DFT results

With r²SCAN+SOC, we obtain for an Al-on-Si substitution (Al_Si) (next to 3 Hf, 2 Si and 4 Ti) in ordered Hf0.5Ti0.5Si (Pmn21) (1 out of 16) (remark: doubtful: it includes the strain energy of another functional's geometry) a substitution energy E_sub of 0.7 eV. Calculations on an As-on-Se substitution (As_Se) (site 3 of 3) in ordered TiSe1.5Te0.5 (P3m1) (1 out of 12) with PET-OMat-S (machine-learned potential) (remark: doubtful: it includes the strain energy of another functional's geometry) yield a substitution energy E_sub of 1.1 eV.